First-principles data

crystal; space group; method; real part ε1 of the complex permittivity for 633 nm light; imaginary permittivity ε″ at 633 nm
Cd₄SrLi₈; #139; r²SCAN; -14; 6.7
NpCdRb₂O₆; #225; r²SCAN; 4.9; 0.39